According to r2SCAN+rVV10, the reaction Co(CO)3(NO) → Co(CO)2(NO)* + CO on amorphous SiO2 with 4.1 OH per nm² (1.45 nm² cell) (remark: not checked against measurements; one patch of a glass that a learned potential made; the slab has a lower form) has a reaction energy (from the separated reactants to the adsorbed products) of 0.78 eV, a reaction energy (from the separated reactants to the separated products) of 0.90 eV and a desorption energy of the gaseous product of 0.12 eV.

At the optB88-vdW//r2SCAN+rVV10 level, the reaction Ru(tmm)(CO)3 → Ru(tmm)(CO)2* + CO* (Ru(tmm)(CO)3 = tricarbonyl(trimethylenemethane)ruthenium) at a full inhibitor layer of phenol (bound by phenol → C6H5O* + ½ H2; 2.5 per nm²) on clean (0001) facet of Ru (1.57 nm² cell) (remark: not checked against measurements; the inhibitors move aside, over an unknown barrier) shows a reaction energy (from the separated reactants to the adsorbed products) of -0.11 eV.

At the optB88-vdW//r2SCAN+rVV10 level, the reaction MoOCl4 → MoOCl3* + Cl* (opening one of the surface's Si-Ge bonds) on 2×1 reconstruction of the Si₀.₅Ge₀.₅ (100) surface terminated with one hydrogen per dimerized atom (1.22 nm² cell) (remark: not checked against measurements; one random arrangement of the alloy; other bonds change too) shows a reaction energy (from the separated reactants to the adsorbed products) of -0.91 eV.

According to rev-vdW-DF2//r2SCAN+rVV10, the reaction Y(MeCp)3 → C18H20Y* + H* (by C-H scission, on the surface's metal atoms; Y(MeCp)3 = tris(methylcyclopentadienyl)yttrium) at a full inhibitor layer of aniline (bound by aniline → C6H6N* + ½ H2; 4.5 per nm²) on clean TiN(100) surface (1.78 nm² cell) (remark: not checked against measurements; a product has no bond to the surface, and might desorb; other bonds change too) has a reaction energy (from the separated reactants to the adsorbed products) of 1.30 eV.

At the optB88-vdW//r2SCAN+rVV10 level, the reaction MoF6 → MoF4* + F* + F* (in which further bonds part too) on clean (110) facet of Ta (1.23 nm² cell) (remark: not checked against measurements; other bonds change too) shows a reaction energy (from the separated reactants to the adsorbed products) of -7.17 eV.

At the optB88-vdW//r2SCAN+rVV10 level, the reaction O-H* + Mo(PhEt)2 → O-Mo(PhEt)(PhEt·H)* (Mo(PhEt)2 = bis(ethylbenzene)molybdenum) on OH-terminated a-MoO₃ (4.1 OH/nm²) as a model for molybdenum native oxide (1.46 nm² cell) (remark: not checked against measurements; one patch of a glass that a learned potential made; other bonds change too) shows a reaction energy (from the separated reactants to the adsorbed products) of -1.74 eV.

At the optB88-vdW//r2SCAN+rVV10 level, the reaction [C6H13F3NSi]* + Hf(NMe2)4 → NMe2* + [C6H13F3NSi]Hf(NMe2)3* (Hf(NMe2)4 = tetrakis(dimethylamido)hafnium) at a full inhibitor layer of (dimethylamino)dimethyl(3,3,3-trifluoropropyl)silane (bound by SiMe2(C2H4CF3)(NMe2) → SiC6H13NF3* + CH3*; 1.3 per nm²) on clean (110) facet of W (1.48 nm² cell) (remark: not checked against measurements; other bonds change too; the reference layer relaxed to a lower form) shows a reaction energy (from the separated reactants to the adsorbed products) of -0.56 eV.

At the rev-vdW-DF2//r2SCAN+rVV10 level, the reaction Mo(C6H6)(C6H6·H)* + H2 → Mo(C6H6·H)(H2)* + C6H6 (with the co-reactant's H-H bond parted) on β-Si3N4(0001) with 6.0 OH and 6.0 NH per nm², carrying the product of O-H* + Mo(C6H6)2 → O-Mo(C6H6)(C6H6·H)* (1.50 nm² cell) (remark: not checked against measurements; the slab has a lower form) shows a reaction energy (from the separated reactants to the adsorbed products) of 0.00 eV, a reaction energy (from the separated reactants to the separated products) of 0.31 eV and a desorption energy of the gaseous product of 0.31 eV.

According to ωB97M-V//r2SCAN+rVV10, the reaction CHO2* + H2O → HCOOH + OH* at a full inhibitor layer of HCOOH (bound by HCOOH + OH* → CHO2* + H2O; 6.7 per nm²) on amorphous HfO2 with 6.7 OH per nm² (1.19 nm² cell) (remark: r2SCAN+rVV10 missed its lab check on layers' densities and losses; one patch of a glass that a learned potential made) has a reaction energy (from the separated reactants to the adsorbed products) of -0.25 eV, a reaction energy (from the separated reactants to the separated products) of 0.64 eV and a desorption energy of the gaseous product of 0.89 eV.

At the rev-vdW-DF2//r2SCAN+rVV10 level, the reaction HfI4 → HfI3* + I* at a full inhibitor layer of butylphosphonic acid (bound by BuPO3H2 → PC4H10O3* + ½ H2; 5.4 per nm²), less one molecule per cell, on clean (111) facet of Cu (1.48 nm² cell) (remark: not checked against measurements; the inhibitors move aside, over an unknown barrier; the reference layer relaxed to a lower form) shows a reaction energy (from the separated reactants to the adsorbed products) of -0.45 eV.

At the r2SCAN+rVV10 level, the reaction MoO2Cl2 → MoO2Cl* + Cl* on bare NiSi(010) slab cut from the Pnma cell with b as its shortest edge (1.13 nm² cell) (remark: not checked against measurements; the slab has a lower form) shows a reaction energy (from the separated reactants to the adsorbed products) of -3.69 eV.

According to r2SCAN+rVV10, the reaction HfCpCl3 → Hf(C5H5)Cl2* + Cl* (HfCpCl3 = trichloro(cyclopentadienyl)hafnium) on bare TaN(100) (cubic, distorted) (1.54 nm² cell) (remark: not checked against measurements; a structure isn't fully relaxed; the ideal slab's distortion is peculiar to this cell) has a reaction energy (from the separated reactants to the adsorbed products, with the surface annealed) of -3.39 eV.